Simulation summary

La<sub>3</sub>ScS<sub>6</sub> (P3m1, no. 156) | DFT-PBEsol | bulk modulus 67 GPa
Mg<sub>3</sub>Y<sub>6</sub>Al<sub>2</sub>In (Immm, no. 71) | DFT (LDA) | ΔE<sub>f</sub> -0.36 eV per atom